First-principles data

compound & space group & system & theory & WF [eV] & lab value \\
\hline
Zr$_{2}$VTe$_{6}$ & - & neutral vacancy on the Te sublattice (next to 2 V and 1 Zr) in a sheet, 27-atom cell & DFT-PBEsol & 4.79 & - \\
Ta (001) & Im$\bar{3}$m & 8.2 Å film & DFT-PBEsol & 3.89 & work function = 4.15 eV (single crystal, (001) face) \\
MgYPt$_{2}$Si$_{2}$ (11$\bar{2}$0) & P$\bar{3}$m1 & 4.2 Å film & v2-sregTM & 4.19 & - \\
ordered Hf$_{0.5}$Ti$_{1.5}$Cu (110) & P4mm & 8.4 Å film & DFT-PBEsol & 4.04 & - \\